First-principles data

formula	space group	theory	result
Ta6NiAl2	No. 189	DFT (r2SCAN)	absolute value of the nuclear quadrupole coupling constant of aluminum 7.68 MHz; Al NQR frequency ν_NQR (highest line) 2.30 MHz
Ti2CoGa3	No. 194	DFT (r2SCAN)	absolute value of the nuclear quadrupole coupling constant of cobalt 12.0 MHz; Co NQR frequency ν_NQR (highest line) 2.57 MHz; zz component of the Ga electric-field-gradient tensor in its principal axis system -6.81 ×10²¹ V/m²; Ga-site field-gradient asymmetry parameter 0.17; absolute value of the nuclear quadrupole coupling constant of gallium 28.2 MHz; Ga NQR frequency ν_NQR (highest line) 14.2 MHz
PuZrB4	No. 191	DFT (r2SCAN)	absolute value of the nuclear quadrupole coupling constant of boron 0.282 MHz; B NQR frequency ν_NQR (highest line) 0.142 MHz
BaGa2Sb2O7	No. 155	DFT (r2SCAN)	absolute value of the nuclear quadrupole coupling constant of gallium 5.00 MHz; Ga NQR frequency ν_NQR (highest line) 2.50 MHz; zz component of the Sb electric-field-gradient tensor in its principal axis system -34.1 ×10²¹ V/m²; Sb-site field-gradient asymmetry parameter 0.00; absolute value of the nuclear quadrupole coupling constant of antimony 448 MHz; Sb NQR frequency ν_NQR (highest line) 134 MHz
K8CaTe6	No. 121	r2SCAN+rVV10	absolute value of the nuclear quadrupole coupling constant of calcium 2.46 MHz; Ca NQR frequency ν_NQR (highest line) 0.528 MHz
La2ScCo9	No. 166	DFT (r2SCAN)	absolute value of the nuclear quadrupole coupling constant of scandium 20.6 MHz; Sc NQR frequency ν_NQR (highest line) 4.42 MHz
Ca2LaZn2In2	No. 166	DFT (r2SCAN)	absolute value of the nuclear quadrupole coupling constant of lanthanum 6.21 MHz; La NQR frequency ν_NQR (highest line) 1.33 MHz; zz component of the Zn electric-field-gradient tensor in its principal axis system 7.03 ×10²¹ V/m²; Zn-site field-gradient asymmetry parameter 0.00; absolute value of the nuclear quadrupole coupling constant of zinc 20.8 MHz; Zn NQR frequency ν_NQR (highest line) 6.23 MHz
Pb2SeI2	No. 166	r2SCAN+rVV10	absolute value of the nuclear quadrupole coupling constant of iodine 81.7 MHz; I NQR frequency ν_NQR (highest line) 24.5 MHz
C10H9BrN4OS	No. 2	r2SCAN+rVV10	absolute value of the nuclear quadrupole coupling constant of sulfur 37.4 MHz; S NQR frequency ν_NQR (highest line) 19.1 MHz; zz component of the Br electric-field-gradient tensor in its principal axis system 74.9 ×10²¹ V/m²; Br-site field-gradient asymmetry parameter 0.04; absolute value of the nuclear quadrupole coupling constant of bromine 559 MHz; Br NQR frequency ν_NQR (highest line) 280 MHz
MgV2I6	No. 12	r2SCAN+U+rVV10	absolute value of the nuclear quadrupole coupling constant of vanadium 0.353 MHz; V NQR frequency ν_NQR (highest line) 0.076 MHz
HoRuGe	Pnma	DFT (r2SCAN)	absolute value of the nuclear quadrupole coupling constant of germanium 27.5 MHz; Ge NQR frequency ν_NQR (highest line) 4.58 MHz
SrGe2As2	No. 166	r2SCAN+rVV10	absolute value of the nuclear quadrupole coupling constant of germanium 15.7 MHz; Ge NQR frequency ν_NQR (highest line) 2.62 MHz; zz component of the As electric-field-gradient tensor in its principal axis system -8.19 ×10²¹ V/m²; As-site field-gradient asymmetry parameter 0.00; absolute value of the nuclear quadrupole coupling constant of arsenic 61.6 MHz; As NQR frequency ν_NQR (highest line) 30.8 MHz
Lu2O2Se	No. 164	DFT (r2SCAN)	absolute value of the nuclear quadrupole coupling constant of oxygen 1.24 MHz; O NQR frequency ν_NQR (highest line) 0.372 MHz; zz component of the Se electric-field-gradient tensor in its principal axis system 7.35 ×10²¹ V/m²; Se-site field-gradient asymmetry parameter 0.00
CaHfRh	No. 129	DFT (r2SCAN)	absolute value of the nuclear quadrupole coupling constant of hafnium 1215 MHz; Hf NQR frequency ν_NQR (highest line) 260 MHz; zz component of the Rh electric-field-gradient tensor in its principal axis system -5.45 ×10²¹ V/m²; Rh-site field-gradient asymmetry parameter 0.00
K2Cu2HgBr6	No. 12	r2SCAN+rVV10	absolute value of the nuclear quadrupole coupling constant of copper 50.3 MHz; Cu NQR frequency ν_NQR (highest line) 25.2 MHz
Sr2MnNi3Ge4	No. 115	DFT (r2SCAN)	absolute value of the nuclear quadrupole coupling constant of manganese 15.0 MHz; Mn NQR frequency ν_NQR (highest line) 4.51 MHz